{"compound": "Ba4CoTa3O12", "space_group": "Im-3m", "method": "DFT-r2SCAN", "net magnetization [μB/atom]": 0.00}
{"compound": "CsSb2O4(PO4)", "space_group": "C2/m", "method": "DFT-r2SCAN", "net magnetization [μB/atom]": 0.00}
{"compound": "Li2MgCl4", "space_group": "Fd-3m", "method": "DFT-r2SCAN", "net magnetization [μB/atom]": 0.00}
{"compound": "Sr2SnS3", "space_group": "P21/m", "method": "HSE06+D3", "net magnetization [μB/atom]": 0.00}